We ran rev-vdW-DF2 on Ru(chd)(CO)3 adsorbed on Ru(10-15) precovered with 5.9 CO per nm² (1.69 nm² cell, chd: 1,3-cyclohexadiene) and found that its shortest adsorbate-surface Ru-Ru bond length is 2.71 Å, its nearest surface Ru distance from adsorbate C is 2.01 Å, its nearest surface Ru distance from adsorbate O is 2.21 Å, its longest intra-adsorbate Ru-C bond length is 2.30 Å, its longest C-C bond length in the adsorbate is 1.53 Å and its longest intra-adsorbate C-O bond length is 1.30 Å.